Simulation summary

Compound & Symmetry & Theory & Result & experimental value \\
\hline
Na$_{2}$AuBi & P6$_{3}$/mmc, #194 & r2SCAN+rVV10 & density 7.48 g/cm³; energy above competing phases 71 meV/atom; cohesive energy 2.50 eV/atom; states at Fermi level 0.10 per eV per atom & - \\
Sr4O3(O2) & R-3m & HSE06 & computed band gap 0.10 eV & - \\
KNaAg2Cl4 & Cmmm & r2SCAN & formation energy -1.38 eV per atom & - \\
BeScF$_{5}$ & I-4, #82 & HSE06 & computed band gap 9.12 eV & - \\
HfS2 & I41/amd & r2SCAN+rVV10 & static dielectric constant 41.2 & HfS2 (CdI2 type, P-3m1): static permittivity 23.1 (in the basal plane, 298 K, infrared reflectance) \\
Y$_{4}$Nb$_{3}$VO$_{16}$ & P-4, #81 & r2SCAN+rVV10 & magnetic moment 0.00 μB per atom & - \\
LuBi2AuO4 & P4/mmm & r2SCAN & Fröhlich coupling α of the electrons 1.07; binding of the electrons' large polaron 39.2 meV; Fröhlich coupling α of the holes 0.93; binding of the holes' large polaron 34.6 meV; mean energy of the longitudinal polar phonons 36 meV; electronic permittivity behind the polarons 9.11 & - \\
Zr$_{3}$SiO$_{8}$ & I-42m, #121 & r2SCAN & largest coupling of a longitudinal thickness vibration 11.6 %; largest longitudinal piezoelectric stress coefficient 2.62 C/m²; largest transverse coefficient e31,f of a clamped film 9.93 C/m²; largest harvesting figure e31,f²/ε 161.4 GPa; hydrostatic piezoelectric coefficient 0.0 pC/N; largest coupling of a shear thickness vibration 85.3 % & - \\